DFT-r2SCAN predicts that Ba4 Nb2 O9 (P321, trigonal) has a stabilisation energy of the self-trapped hole relative to the delocalised hole of 0.894 eV and a single-particle level of the hole polaron measured from the VBM of 2.24 eV.
DFT-r2SCAN gives strontium zinc oxysulfide (SrZnOS) (P6$_{3}$mc, hexagonal) a bulk modulus of 70 GPa.